ZrO2 (zirconia) (Pca2_1, orthorhombic), W-for-Zr substitution (W_Zr) by r²SCAN with HSE06 band edges (remark: spin-orbit coupling matters here, and is left out; less sure for a partly filled d or f shell; the host's gap may be too narrow) => transition level ε(-1/-3) measured from the VBM 4.78 eV, transition level ε(-1/-3) measured down from the CBM 0.72 eV
electron-attachment-induced cleavage of vapor-phase WOCl4(OH2) into neutral WCl4(OH2) and the atomic oxygen anion by PBE0-D3(BJ)//ωB97X-D3(BJ) (remark: not checked against measurements) => thermochemical reaction threshold ΔE(0 K) 4.46 eV
GaAl7N8 (Cm, monoclinic), interstitial Mo (Mo_i), ordered phase of the alloy by HSE06 hybrid DFT (remark: a lower state may be missing; a charge may not be stable; a further charge may be stable; this method missed its lab check) => q_min (lowest stable charge state) -2 e
wurtzite gallium nitride (P6_3mc, hexagonal), Ga vacancy neighboring interstitial F (V_Ga–F_i), charge -1, spin 1/2, about C1 symmetry, nucleus: N with 3 Ga at 1.91 to 1.93 Å, with the most spin by PBEsol on HSE06 geometries => a_iso(¹⁴N) 22.4 MHz, ¹⁴N dipolar HFCC A_dip (A∥ = A_iso + 2A_dip) 27.9 MHz, CQ(¹⁴N) 1.99 MHz, spin-up minus spin-down electron count in the atom's Voronoi cell 0.603 electrons